hexagonal Na3Bi in P63/mmc by PBEsol => lowest zone-center optical phonon frequency (negative if imaginary) 34.14 1/cm